Computed values

rev-vdW-DF2 run on α-cristobalite SiO₂(101) with a single-silanol density of 4.9 nm⁻², band of the Si-O stretch of OH bonded to Ru and Si (one mode per cell) at the reacting site after the step O-Ru(C5H5)* + HCOOH → O-Ru(O2CH)* + CpH (earlier: RuCp2 binds at O-H and loses Cp as CpH), cell area 1.6 nm² (remark: not checked against measurements; the product may have lower forms; less sure, as it couples to atoms that were held) finished: infrared intensity per cell for polarization perpendicular to the surface = 16 km/mol